DFT results

Q: What does r2SCAN+SOC give for a (11-20)-oriented surface of SrLaCu2Sb2 in P-3m1, No. 164 (4.4 Å slab)?
A: The DOS within ~0.2 eV of EF is 0.652 states/eV per atom.

Task: estimate the DFT (PBEsol) result for a (110)-oriented surface of ZrPt5Zn4 in P4/mmm, No. 123 (6.1 Å slab) (remark: doubtful).
Answer: DOS within ~0.2 eV of EF 0.383 states/eV per atom

Q: What does WC give for a (100)-oriented surface of Ti2PtSi2 in P4/mbm, No. 127 (15.4 Å slab)?
A: The DOS within ~0.2 eV of EF is 0.715 states/eV per atom.

Q: What does DFT (PBEsol) give for a (100)-oriented slab of PdCu3 (around 7 angstroms thick, outermost copper swapped out for zinc)?
A: The DOS within ~0.2 eV of EF is 0.465 states/eV per atom.

Task: estimate the r2SCAN+rVV10 result for a (110)-oriented surface of Mn4Co3Ni in P4/mmm, No. 123 (4.0 Å slab).
Answer: DOS within ~0.2 eV of EF 0.651 states/eV per atom, degree of spin polarisation around EF -48.79 % and largest single-site spin moment (m_max) 4.112 μB

Task: estimate the DFT (r2SCAN) result for the (11-20) surface of VPdS2 in P-6m2 (4.6 Å film).
Answer: DOS within ~0.2 eV of EF 0.779 states/eV per atom

Q: What does hybrid DFT (HSE06) give for CeRh2Ge2 in I4/mmm?
A: The DOS within ~0.2 eV of EF is 0.353 states/eV per atom.

Q: What does DFT (r2SCAN) give for a (110)-oriented slab of LaAu2 (around 8 angstroms thick, outermost gold swapped out for silver)?
A: The DOS within ~0.2 eV of EF is 0.769 states/eV per atom.

Task: estimate the DFT (r2SCAN) result for a (11-20)-oriented surface of CoCu6Al in R-3m, No. 166 (4.0 Å slab).
Answer: DOS within ~0.2 eV of EF 0.413 states/eV per atom, degree of spin polarisation around EF -13.59 % and largest single-site spin moment (m_max) 1.892 μB

Q: What does DFT (r2SCAN) give for CrIr in P-6m2, No. 187?
A: The DOS within ~0.2 eV of EF is 0.855 states/eV per atom and the avg. Fermi velocity vF is 4.235 10⁵ m/s.

Q: What does DFT (r2SCAN) give for a (010)-oriented surface of V4Ni2P3 in Amm2, No. 38 (5.2 Å slab) (remark: doubtful)?
A: The DOS within ~0.2 eV of EF is 0.606 states/eV per atom, the degree of spin polarisation around EF is 30.83 % and the largest single-site spin moment (m_max) is 1.897 μB.

Q: What does hybrid DFT (HSE06) give for a (101)-oriented surface of MgTaN2 in I4_1/amd, No. 141 (7.7 Å slab)?
A: The DOS within ~0.2 eV of EF is 0.129 states/eV per atom.

Task: estimate the HISS result for a (100)-oriented surface of Rh3Pt in I4/mmm, No. 139 (9.5 Å slab).
Answer: DOS within ~0.2 eV of EF 0.816 states/eV per atom

Task: estimate the hybrid DFT (HSE06) result for a (110)-oriented surface of La4SbSe2S in Imma, No. 74 (15.2 Å slab) (remark: doubtful).
Answer: DOS within ~0.2 eV of EF 0.388 states/eV per atom

Q: What does DFT (PBEsol) give for a (10-10)-oriented slab of FeGa2Al6 (~12 Å thick, indexed on the ordered crystal's axes)?
A: The DOS within ~0.2 eV of EF is 0.399 states/eV per atom, the degree of spin polarisation around EF is 1.63 % and the largest single-site spin moment (m_max) is 0.603 μB.

Q: What does TASK give for a (10-10)-oriented surface of Pt5Al in P-62m, No. 189 (12.4 Å slab)?
A: The DOS within ~0.2 eV of EF is 0.910 states/eV per atom.

Task: estimate the HISS result for a (11-20)-oriented surface of Hf2S3 in R-3, No. 148 (9.1 Å slab).
Answer: DOS within ~0.2 eV of EF 0.242 states/eV per atom

Task: estimate the r2SCAN+D3(BJ) result for a (100)-oriented surface of LaAu2GaSi in P4/nmm, No. 129 (8.7 Å slab).
Answer: DOS within ~0.2 eV of EF 0.547 states/eV per atom

Q: What does DFT (PBEsol) give for a (100)-oriented surface of orthorhombic tungsten diphosphide (6.3 Å slab)?
A: The DOS within ~0.2 eV of EF is 0.654 states/eV per atom.

Q: What does DFT (r2SCAN) give for a (001)-oriented surface of NbNi4P2 in P4_2/mnm, No. 136 (3.5 Å slab)?
A: The DOS within ~0.2 eV of EF is 0.791 states/eV per atom.

Q: What does hybrid DFT (HSE06) give for a (11-20)-oriented surface of Ru3Co2Ni in P3m1, No. 156 (7.9 Å slab)?
A: The DOS within ~0.2 eV of EF is 0.402 states/eV per atom, the degree of spin polarisation around EF is 0.02 % and the largest single-site spin moment (m_max) is 2.192 μB.

Task: estimate the WC result for a (010)-oriented surface of Hf6CN5 in Cmmm, No. 65 (20.4 Å slab).
Answer: DOS within ~0.2 eV of EF 0.257 states/eV per atom

Task: estimate the HISS result for a (100)-oriented surface of La4HfAs5 in I4, No. 79 (9.4 Å slab) (remark: doubtful).
Answer: DOS within ~0.2 eV of EF 0.296 states/eV per atom

Q: What does HSEsol give for HfPtNiZn in I-4m2, No. 119?
A: The DOS within ~0.2 eV of EF is 0.208 states/eV per atom and the avg. Fermi velocity vF is 2.669 10⁵ m/s.

Q: What does DFT (PBEsol) give for a (100)-oriented surface of Sn2HgBi2 in P4/mbm, No. 127 (12.9 Å slab)?
A: The DOS within ~0.2 eV of EF is 0.356 states/eV per atom.

Task: estimate the optB88-vdW result for a (0001)-oriented surface of Zr3N2 in R-3c, No. 167 (5.2 Å slab).
Answer: DOS within ~0.2 eV of EF 1.058 states/eV per atom

Q: What does r2SCAN+D3(BJ)-ATM give for the (101) surface of YRh2Zn2 in P4/mbm (11.2 Å film)?
A: The DOS within ~0.2 eV of EF is 0.376 states/eV per atom.

Q: What does MVS give for a (101)-oriented surface of TaMoN in P4/nmm, No. 129 (11.4 Å slab) (remark: doubtful)?
A: The DOS within ~0.2 eV of EF is 0.447 states/eV per atom.

Q: What does r2SCAN+D3(BJ)-ATM give for a (101)-oriented surface of Y3AgZn2 in P4/mmm, No. 123 (13.4 Å slab)?
A: The DOS within ~0.2 eV of EF is 0.831 states/eV per atom.

Task: estimate the DFT (r2SCAN) result for the (10-11) surface of Cu2SnP2 in P-3m1 (8.8 Å film).
Answer: DOS within ~0.2 eV of EF 0.422 states/eV per atom

Task: estimate the hybrid DFT (HSE06) result for a (10-11)-oriented surface of AgCu2Sn4 in R-3m, No. 166 (7.4 Å slab).
Answer: DOS within ~0.2 eV of EF 0.328 states/eV per atom

Q: What does DFT (r2SCAN) give for a (110)-oriented surface of RuPtNi2Al2 in P4mm, No. 99 (9.9 Å slab)?
A: The DOS within ~0.2 eV of EF is 0.825 states/eV per atom.